r2SCAN+rVV10 gives Cu2MnGeTe4 [I-42m] a volume of 27.4 Å³/atom.